[r2SCAN] Zr7Pd3 [P63mc]: width of hyperbolic range = 0.00 eV, mean interband ε2 from 800 to 2500 nm = 54
[r2SCAN] Nb6Mn5Fe [Immm, orthorhombic]: mean Bader basin volume (Nb) = 14.3 Å³, mean Bader basin volume (Mn) = 14.2 Å³, mean Bader basin volume (Fe) = 14.1 Å³